First-principles data

Task: estimate the CCSD(T)//ωB97X-D3(BJ) result for the gas-phase DEA channel SiH2(NCO) + e⁻ → SiH2⁻ + NCO (remark: not checked against measurements).
Answer: thermodynamic threshold energy at 0 K 2.90 eV